[ωB97M-V/C-PCM//B3LYP-D4] oxidative reaction of H2O2 with the Ge–H bond of Ge(GeH3)2(SiH3)–H (a molecular model of SiGe) in aqueous medium, 3 further explicit waters, etchant at 1 mol/L, one-step oxidation (remark: this method missed its lab check; B3LYP-D4 and ωB97M-V disagree, so the saddle may be misplaced; probably too high, as this functional overestimates saddles with a long O-O bond; ωB97M-V's barriers for Ge and SiGe are far above those from measured etch rates): Gibbs energy barrier at 25 °C (largest rise from the reactants or any minimum reached first) = 168.4 kJ/mol, log10 of the Eyring rate per bond in s⁻¹ (25 °C, 1 mol/L of etchant) = -16.7
[transition-state theory on rev-vdW-DF2//r²SCAN+rVV10] otherwise H-covered 4H-SiC(000-1) with bilayer steps, reaction CH3* + H* → CH2* + H2(g) (elimination from an adsorbed fragment; the group's H leaves with the other site's H, and its C atom bonds to that site) at two neighbouring atoms of a step's edge (Si-CH3 and Si-H), 2.62 nm² cell (remark: not checked against measurements): log10 of the rate constant of crossing the barrier in s⁻¹ (1100 °C) = 0.6, log10 of the rate constant of crossing the barrier in s⁻¹ (1350 °C) = 2.7, log10 of the rate constant of crossing the barrier in s⁻¹ (1600 °C) = 4.2
[PBEsol + Kubo-Greenwood] Al2Ti (#65), randomly distributed Ti vacancies, 6.2 per 100 lattice sites, or 19% of the Ti sites, atoms at rest, averaged over directions (remark: not checked against measurements): residual resistivity = 137 μΩ cm, residual resistivity per defect concentration = 22 μΩ cm per % of sites
[scalar-relativistic MP2] isolated neutral Ti–Zr diatomic system, lowest electronic state found, classical scattering by the repulsive part of the potential, by centre-of-mass energy (remark: not checked against measurements; less sure, as one determinant describes the pair poorly; far from CCSD(T), as second order isn't enough): momentum-transfer cross section (at 100 eV) = 3.83 Å², momentum-transfer cross section (at 300 eV) = 2.43 Å², momentum-transfer cross section (at 1000 eV) = 1.31 Å², momentum-transfer cross section (at 3000 eV) = 0.647 Å²
[rev-vdW-DF2 on r²SCAN+rVV10 geometries] Ta single atom + 2 V_S (adjacent, both top layer) in free-standing 1H-WS2 monolayer (remark: not checked against measurements; from below, a trap on the path costs more to leave; the highest hop lies on one face, not in the crossing; assumes that the spin changes freely): barrier to pass through the sheet from where it lands (from above) = 4.56 eV, barrier to pass through the sheet from where it lands (from below) = 1.34 eV
[scalar-relativistic MP2] isolated neutral Kr–Ru diatomic system, lowest electronic state found, classical scattering by the repulsive part of the potential, by centre-of-mass energy (remark: not checked against measurements; less sure, as one determinant describes the pair poorly): momentum-transfer cross section (at 100 eV) = 4.65 Å², momentum-transfer cross section (at 300 eV) = 3.00 Å², momentum-transfer cross section (at 1000 eV) = 1.64 Å², momentum-transfer cross section (at 3000 eV) = 0.857 Å²
[one-shot HSE06 on r²SCAN+rVV10 orbitals and geometries] nonpolar o-phase (Pbcn) Hf0.5Zr0.5O2 (100) film with 6 layers of metal ions and vacuum on both sides, indexed on a 4.9 × 5.7 × 5.2 Å cell, Hf and Zr in alternate planes, in-plane lattice relaxed, with areas as cut, bare (remark: not checked against measurements; the k-mesh can miss a band edge): electron affinity (from the bulk band edge, mean of both faces) = 2.49 eV
[DFT (r2SCAN)] wurtzite GaN doped with 41.7% Sc on the cation sites, (0001) film at -3% biaxial strain, one quasi-random Ga28Sc20N48 cell (remark: not checked against measurements): lattice constant a = 3.237 Å, lattice constant c = 5.374 Å
[PBE0-D3(BJ)//ωB97X-D3(BJ)] gaseous In(iPr)2, name: diisopropylindium (remark: not checked against measurements): vertical ionization energy = 6.34 eV, adiabatic ionization energy = 5.53 eV, vertical electron affinity = 0.81 eV, adiabatic electron affinity = 1.27 eV, anion vertical detachment energy = 1.46 eV
[DFT (r2SCAN)] amorphous ternary oxide containing indium and gallium in a mole ratio of 3 to 1, In atom (bonded to 6 O; 3.31 Å from the defect) at an O vacancy holding two H (charge +2; as one H on metal and a hydroxyl; the missing O was bonded to 3 In; nearest metals In at 1.8 Å, In at 2.2 Å, In at 2.3 Å, In at 3.7 Å and In at 3.7 Å) (remark: such values missed their lab check, which had only other elements; a learned potential made the glass): quadrupole coupling C_Q of ¹¹⁵In = 162 MHz, field-gradient asymmetry η = 0.53
[r²SCAN ΔSCF on r²SCAN+rVV10 geometries] Si0.5Ge0.5(100)-(2×1):H with one H per dimer atom, Ge atom (in Cl3Ge; bonded to 3 Cl, and to Ge of the surface) of reacted GeCl4 (split into Cl3Ge (on Ge) and Cl (on Si)), coverage 0.82 per nm² (remark: not checked against measurements; one random arrangement of the alloy; a 3p hole stands in for the 3d one; other products may be lower): core-level Ge 3d5/2 binding-energy shift (relative to Ge bonded to 4 Cl in gaseous GeCl4) = -3.54 eV, initial-state part of the Ge 3d5/2 shift (relative to Ge bonded to 4 Cl in gaseous GeCl4) = -1.54 eV, final-state (screening) part of the Ge 3d5/2 shift (relative to Ge bonded to 4 Cl in gaseous GeCl4) = -2.00 eV
[a collision-limit estimate on PBE0-D3(BJ)] gas-phase reaction VCp2 → VCp + Cp (remark: not checked against measurements): log10 of an upper bound on the high-pressure rate constant in s⁻¹ (200 °C) = -33.1, log10 of an upper bound on the high-pressure rate constant in s⁻¹ (300 °C) = -23.7, log10 of an upper bound on the high-pressure rate constant in s⁻¹ (400 °C) = -17.2
[hybrid DFT (HSE06)] c-silicon, Al_Si–V_Si center, charge -2, spin 1/2, about C2h symmetry, nucleus: Si with 4 Si at 2.35 to 2.36 Å, 3.98 Å from the atom with the most spin, mean of 4 alike (remark: the isotropic part lacks core polarization): principal ²⁹Si hyperfine value (smallest in size) = -5.21 MHz, principal ²⁹Si hyperfine value (middle in size) = -5.42 MHz, principal ²⁹Si hyperfine value (largest in size) = -12.5 MHz
[HSE06 on r²SCAN+rVV10 geometries] ZrO2, polar orthorhombic phase (Pca21), stress-free, uniform polarization reversal with oxygen crossing the cation planes, through Pbcm: theoretical band gap (at the transition state) = 5.5 eV
[r²SCAN ΔSCF on r²SCAN+rVV10 geometries] clean (110)-oriented RuAl surface, C atom (in C14H17Ru; bonded to 3 C and Ru; one of 2 alike) of reacted Ru(EtCp)2 (split into C14H17Ru (on Al and Ru) and H (on Ru)), coverage 1.00 per nm² (remark: its lab check passed, but had no case like this; other products may be lower): core-level C 1s binding energy (from the Fermi level, calibrated to one measured line) = 284.65 eV
[RPBE//r²SCAN+rVV10] amorphous AlOF (a-AlOF), reaction Al(Me2amd)2* + F* + H(Me2amd)(g) → Al(Me2amd)3* + HF(g) (Me2amd = N,N'-dimethylacetamidinate) at a top Al atom (originally bonded to 4 F and 2 O), in a rebuilt form of the surface, 1.39 nm² cell (remark: not checked against measurements; a state may be metastable; one site of one small amorphous model): reaction energy of the ligand's uptake = 0.98 eV
[rev-vdW-DF2] SiMe3Cl adsorbed on bare cubic TaN(100), distorted, coverage 0.65 per nm², reacted: split into SiC3H9 (on Ta) and Cl (on Ta), 1 Si-Cl bond opened (remark: the same calculation in r2SCAN+rVV10 missed its lab check; the thin slab distorts; the surface is metastable, as it has a lower form; other products may be lower): reactive adsorption energy from the gas (negative if exothermic) = -1.86 eV
[HSE06 on r²SCAN geometries] amorphous ternary oxide containing gallium and zinc in a mole ratio of 1 to 5, Zn atom (neighbours O at 1.93, 1.95 and 1.96 Å; nearest metal Ga at 2.67 Å; 4.94 Å from the defect) at an O vacancy holding one H (charge 0; as H on metal; the missing O was bonded to 1 Ga and 2 Zn; nearest metals Zn at 1.8 Å, Zn at 2.1 Å, Zn at 2.7 Å, Zn at 2.8 Å and Ga at 2.8 Å) (remark: a learned potential made the glass; the structure isn't a minimum in HSE06; this form is never the stable one in HSE06): net s spin on the atom (in its PAW sphere) = 0.051 electrons, net p spin on the atom (in its PAW sphere) = 0.054 electrons, net d spin on the atom (in its PAW sphere) = 0.009 electrons
[ωB97X-D3(BJ)] reaction of WO2Cl2 with Si2H6 to form WO2(SiH3)Cl and SiH3Cl in the gas phase: W-Cl distance (reacting bond in the first reactant) = 2.25 Å, W-Cl Mayer bond order (reacting bond in the first reactant) = 1.09, Hirshfeld charge on the W in the first reactant = 0.78 e, Si-Si distance (reacting bond in the second reactant) = 2.33 Å, Si-Si Mayer bond order (reacting bond in the second reactant) = 0.95, Hirshfeld charge on the Si at the reaction site in the second reactant = 0.2 e
[rev-vdW-DF2 on r²SCAN+rVV10 geometries] Si2N2O in non-crystalline form, reaction Si-O + H2 → Si-H + H-O of one molecule with one Si-O bond, lowest found in a search over such bonds (remark: the same calculation in r2SCAN+rVV10 missed its lab check on reaction energies; a learned potential made the glass): reaction energy (from the free gas and the empty glass, negative if favourable) = 0.00 eV
[HISS] N vacancy near the Si3N4/polar-GaN interfaces, 1.5 Å into the amorphous Si3N4 from interface 1, the Ga face, (0001), of GaN against Si3N4, at a site bonded to 1 Ga + 2 Si (remark: one site in one model; the defect moves or rebonds away from this site; the same calculation in HSE06 missed its lab check): transition level above valence band of GaN (+1/-1) = 2.72 eV
[rev-vdW-DF2] CH3CH(CH3)NC(CH3)NC(CH2)CH2 on the (111) surface of copper: shortest bond from adsorbate C to surface Cu = 2.10 Å, shortest bond from adsorbate N to surface Cu = 2.04 Å, longest C-C bond length within the adsorbate = 1.53 Å, longest C-N bond length within the adsorbate = 1.47 Å
[B3LYP-D4/C-PCM] first transition state in the aqueous cleavage of the Si-N bond of Si(NHSiH3)2(OH)-NHSiH3 (a cluster model of silicon nitride) by water (helped by F⁻), 3 further explicit waters, etchant at 1 mol/L, associative path; at this point: Si-O forms and H transfer: Si-N distance (bond to the leaving group) = 1.745 Å, magnitude of the imaginary frequency = 100 cm-1, Si-O distance (forming bond) = 2.256 Å, angle between the forming bond and the bond to the leaving group = 81 degrees
[optB88-vdW//rev-vdW-DF2] the reaction O3* → O2* + O* on Rh(111) precovered with 1.9 acac per nm², 1.57 nm² cell, acac: acetylacetonate (remark: the same calculation in rev-vdW-DF2 missed its lab check on clean surfaces' barriers; the layer rearranges into a higher form than its reference, and a lower one may exist; no saddle, as the path falls straight to the products; a reactant or product has no intact minimum): energy of the proposed path's top above the separately adsorbed products = 2.35 eV, energy of the proposed path's top relative to the gas-phase reactant = -3.06 eV
[r²SCAN ΔSCF on r²SCAN+rVV10 geometries] hydroxylated (-111) surface of monoclinic HfO2 with 2.3 terminal and 2.3 bridging OH groups per nm², C atom (in C7H9Ru; bonded to 3 H and C) of the adsorbed product of the step O-H* + Ru(EtCp)(dmpd) → O-Ru(EtCp)* + Hdmpd (dmpd = 2,4-dimethylpentadienyl), coverage 0.76 per nm² (remark: not checked against measurements; the product may have lower forms): core-level C 1s binding-energy shift (relative to C bonded to 3 H and C in gaseous Ru(EtCp)(dmpd), 1.52 Å from its heavy neighbour) = -0.46 eV, initial-state part of the C 1s shift (relative to C bonded to 3 H and C in gaseous Ru(EtCp)(dmpd), 1.52 Å from its heavy neighbour) = 0.53 eV, final-state (screening) part of the C 1s shift (relative to C bonded to 3 H and C in gaseous Ru(EtCp)(dmpd), 1.52 Å from its heavy neighbour) = -0.99 eV
[ωB97M-V//r²SCAN+rVV10] CO on the hydroxylated (111) surface of cubic bixbyite In2O3, 3.4 bridging OH nm⁻², coverage 0.56 per nm², reacted: CHO2 (with OH from the surface, on In) (remark: not checked against measurements; other products may be lower): reactive adsorption energy from the gas (negative if exothermic) = -0.27 eV
[CCSD(T)//ωB97X-D3(BJ)] gaseous AlCl(OiPr), name: chloro(isopropoxo)aluminium (remark: not checked against measurements): vertical ionization energy = 8.35 eV, adiabatic ionization energy (the cation is rearranged) = 7.09 eV, vertical electron affinity = 1.43 eV, adiabatic electron affinity = 2.02 eV, anion vertical detachment energy = 2.52 eV
[r²SCAN+rVV10] amorphous Al2O3 with an OH coverage of 7.2 nm⁻², etch step *Al + *OH + HBr(g) → *Al-Br + H2O(g) (HBr turning OH into H2O), 1.11 nm² cell (remark: one patch of a glass that a learned potential made; other bonds change too; the saddle covers only a later part of the step; the surface is metastable, as it has a lower form): Al-Br distance at the transition state (a bond that the reaction forms) = 3.05 Å, O-H distance at the transition state (a bond that the reaction forms) = 0.99 Å, Br-H distance at the transition state (a bond that the reaction breaks) = 2.27 Å, O-Al distance at the transition state (a bond that the reaction breaks) = 1.86 Å, lower bound on the transition state's imaginary frequency = 31 cm-1
[detailed balance with unit sticking on optB88-vdW//rev-vdW-DF2] SiI3N(CH3)2/Mo3Si(110) (Si-terminated) (remark: the same calculation in rev-vdW-DF2 missed its lab check on binding energies; an adsorbate has partly split): log10 of the desorption rate constant in s⁻¹ (200 °C) = 3.3, log10 of the desorption rate constant in s⁻¹ (300 °C) = 6.1, log10 of the desorption rate constant in s⁻¹ (400 °C) = 7.9
[r²SCAN ΔSCF on r²SCAN+rVV10 geometries] clean NiSi(010) surface (indexed in Pnma with b as the shortest axis), F atom (in C4F6, which has no bond to the surface; bonded to C; F-C 1.34 Å; one of 4 alike) of reacted octafluorocyclobutane (split into C4F6 (with no bond to the surface) and 2 × F (on Si)), coverage 0.89 per nm² (remark: not checked against measurements; the thin slab distorts; the surface is metastable, as it has a lower form; other products may be lower; a charge-transfer final state, so the main line may lie higher): core-level F 1s binding-energy shift (relative to F bonded to C in gaseous C4F8, after adding the adsorbate-free surface's work function) = -1.98 eV, final-state (screening) part of the F 1s shift (relative to F bonded to C in gaseous C4F8, after adding the adsorbate-free surface's work function) = -1.52 eV
[RPBE//rev-vdW-DF2] the reaction Mo((CH3)3CNH2)N* → MoN* + (CH3)3CNH2* on Mo/N-terminated β-Mo2N(001) (remark: this method puts whole depositions too far uphill): reaction energy (each species adsorbed separately) = 0.66 eV
[r²SCAN on r²SCAN+rVV10 geometries] clean Mo(110) surface, surface Mo atom (bonded to 10 Mo, and to C and Al of the adsorbate; 0.1 Å above the adsorbate-free surface's top heavy atom) beside reacted AlEt3 (split into C4H10Al (on Mo) and C2H5 (on Mo)), coverage 0.89 per nm² (remark: other products may be lower): Bader charge of Mo (ground state) = 0.08 e, Bader charge of Mo (with the core hole, counting its charge) = -0.39 e